DFT results

| formula | symmetry | system | theory | remark | result |
|---|---|---|---|---|---|
| ruthenium aluminide (RuAl) | Pm$\bar{3}$m | Nb diffusion via vacancies, on Al's site, paired with a vacancy of Al | RPBE on r2SCAN geometries | not checked against measurements; activation energies built on it missed their lab check | E$_m$ (3D) 3.40 eV; highest saddle-point energy for solute jumps, relative to the most stable solute–vacancy pair 3.40 eV |
| TaTiN$_2$ | I4$_1$/amd | migration of the Fe$_\text{N}$–V$_\text{N}$ pair, an ordered alloy | RPBE on r2SCAN geometries | not checked against measurements; activation energies built on it missed their lab check | diffusion barrier along [010] 2.00 eV; upper bound on the barrier to 3D long-range migration, E$_m$ 2.03 eV; highest saddle-point energy for solute jumps, relative to the most stable solute–vacancy pair 0.93 eV |